Calculations on Co(cyclo[CCHCHCHCH]) adsorbed on Co/Si-terminated CoSi(100) with rev-vdW-DF2 yield a shortest bond from adsorbate Co to surface Si of 2.21 Å, a shortest bond from adsorbate Co to surface Co of 2.60 Å, a shortest bond from adsorbate C to surface Co of 1.92 Å, a longest Co-C bond length within the adsorbate of 2.10 Å and a longest C-C bond length within the adsorbate of 1.46 Å.
Calculations on CoCp(CO)2 adsorbed on Si-terminated CoSi2(111) precovered with 16.1 Si per nm² (1.49 nm² cell) with rev-vdW-DF2 yield a shortest bond from adsorbate Co to surface Si of 2.33 Å, a shortest bond from adsorbate C to surface Si of 2.08 Å, a longest Co-C bond length within the adsorbate of 2.15 Å, a longest C-C bond length within the adsorbate of 1.43 Å and a longest C-O bond length within the adsorbate of 1.19 Å.